MS-B86bl predicts that Pd3PtCd2 (space group P4/mmm) has a calculated electronic band gap of 0.00 eV.